Computed values

HgAg2SiSe2S2 (#42); DFT (r2SCAN); electron mass (along b): 0.10 m_e; electron mass (along a): 0.16 m_e; electron mass (along c): 0.21 m_e
CuTlRbCl4 (#11); r2SCAN+rVV10; electron mass (along b): 2.9 m_e; electron mass (at 2° from [101]): 26 m_e
NiS2 (Pnnm); DFT (r2SCAN); electron mass (along b): 1.5 m_e; electron mass (along a): 2.1 m_e; electron mass (along c): 3.5 m_e
Cs6BrF5 (#12); r2SCAN+rVV10; electron mass (at 11° from [10−1]): 0.41 m_e; electron mass (along b): 0.42 m_e; electron mass (at 10° from [101]): 0.43 m_e